crystal & symmetry & case & theory & result \\
\hline
CuURbS$_3$ & Cmcm, orthorhombic & Cl$_{S}$ defect (5-fold site), 1 in 18 & PBEsol & a 3.899 Å; b-axis lattice constant 14.48 Å; c-axis length 10.13 Å; average distance from the dopant atom to the nearest neighboring atom 2.509 Å; relative change in volume per atom 0.314 % \\
MoWS$_2$Te$_2$ & P2$_1$/m, monoclinic & Sc$_{Mo}$ defect, 1 in 4 & HSE06+D3(BJ) & electronic DOS in a window of about ±0.4 eV centered on the Fermi energy 0.195 states/eV per atom \\
Pt$_6$MnMg$_5$ & Immm, orthorhombic & (001)-oriented surface, 12.4 Å film & PET-OMat-S (machine-learned potential) & surface energy 1.33 J m-2 \\
TmH3 & P63/mmc & (0001) surface, 12.8 Å film & SevenNet-l3i5 (machine-learned potential) & surface energy 0.79 J m-2 \\
ScZr4Se8 & R-3m & - & EV93 & electronic DOS in a window of about ±0.4 eV centered on the Fermi energy 0.433 states/eV per atom \\
CuRuMo$_2$ & P4mm, tetragonal & (110)-oriented surface, 4.5 Å film & HSE06 & electron work function 4.62 eV \\
MgZnGe3O8 & Cm & neutral Mg interstitial, 26-atom cell & HSE06 & calculated largest gap near E$_F$ 3.405 eV; calculated energy gap between occupied and unoccupied states 3.405 eV \\
SnAg$_3$ & P6$_3$/mmc, hexagonal & (0001)-oriented surface, 9.5 Å film & rev-vdW-DF2 & electronic DOS in a window of about ±0.2 eV centered on the Fermi energy 0.262 states/eV per atom \\